AgHg2AlTe4 (I-42m)
functional: PBEsol
bulk modulus: 46 GPa

PtNiCuAl3 (P3m1)
functional: PBEsol
bulk modulus: 168 GPa